Calculated properties

MN12-SX predicts that 1T-HfS2 (P-3m1) (at 4 GPa) has a computed lowest direct bandgap of 2.647 eV.

HSE06 hybrid DFT gives In₂AlN₃ (P3m1) (under biaxial strain of -3% in the (0001) plane, other dimensions fixed) a computed lowest direct bandgap of 1.437 eV.

HSE06 hybrid DFT predicts that Sn₆SSe₃Te₂ (Pmm2) (at the lattice parameters of Pb₆SSe₃Te₂) has a computed lowest direct bandgap of 0.165 eV.

PBEsol+D3 gives CsBa₂TlI₆ (R3) a computed lowest direct bandgap of 4.196 eV.

evGW0@r2SCAN gives ordered Ge₀.₇₅Si₀.₂₅ (P3m1) (under biaxial strain of -2% in the (0001) plane) a computed lowest direct bandgap of 1.230 eV.

HSE06 hybrid DFT predicts that GaAl₂Sb₃ (P3m1) (at p = 8 GPa) has a computed lowest direct bandgap of 1.717 eV.

r2SCAN+SOC gives ordered Ba₀.₂₅Sr₀.₇₅S (P4/mmm) (at p = 2 GPa) a computed lowest direct bandgap of 2.603 eV.

GGA-PBEsol predicts that LiHg₂AlSe₄ (I-4) (under biaxial strain of +2% in the (110) plane) has a computed lowest direct bandgap of 0.782 eV.

HSE06 hybrid DFT gives SrAg2GeS4 (I222) a computed lowest direct bandgap of 1.792 eV and a reciprocal of the direction-averaged inverse hole effective mass of 0.424 m_0.

TASK gives Ga₂BAlN₃P (Pm) a computed lowest direct bandgap of 1.668 eV.

r2SCAN50 predicts that Mg₂LuNbO₆ (R3) has a computed lowest direct bandgap of 8.951 eV.

r2SCAN meta-GGA gives Mg6SeTe5 (R3) (+3% biaxial strain in the (10-10) plane, other dimensions held) a computed lowest direct bandgap of 2.616 eV.

DD-RSH-CAM+SOC gives Pb2Mg2SeSTe2 (Pm) a computed lowest direct bandgap of 1.160 eV.

PBEsol+SOC predicts that AcRhH₆ (R-3m) (under biaxial strain of -1% in the (0001) plane) has a computed lowest direct bandgap of 2.024 eV.

WC predicts that RbCdP (P4/nmm) (at the lattice parameters of RbZnP) has a computed lowest direct bandgap of 0.410 eV.

WC gives Y₂ScCu₃O₆ (C2/m) a computed lowest direct bandgap of 2.512 eV.

DFT-LDA gives KScO₂ (P6₃/mmc) a computed lowest direct bandgap of 4.098 eV.

r2SCAN50 predicts that La₃YS₆ (P3m1) (under biaxial strain of -1.5% in the (11-20) plane) has a computed lowest direct bandgap of 5.438 eV.

HSE06 hybrid DFT predicts that ordered Cd₀.₇₅Zn₀.₂₅S₀.₂₅Te₀.₇₅ (R3m) has a computed lowest direct bandgap of 1.147 eV.

HSE06+D3 gives Mg₂Al₂Te₄Se (P-3m1) ([1-100] axis strained uniaxially by +0.5%) a computed lowest direct bandgap of 1.705 eV.

r2SCAN+SOC predicts that ordered Cs₁.₅Rb₀.₅AuP (Pm) (under biaxial strain of +3% in the (001) plane, other dimensions fixed) has a computed lowest direct bandgap of 1.048 eV.

r2SCAN+rVV10 predicts that InAl3P2Bi2 (Cmm2) has a computed lowest direct bandgap of 0.327 eV.

evGW0@r2SCAN gives GaAl2P2Sb (Imm2) a computed lowest direct bandgap of 1.715 eV.

N12 predicts that NH₄At (Imm2) has a computed lowest direct bandgap of 3.072 eV.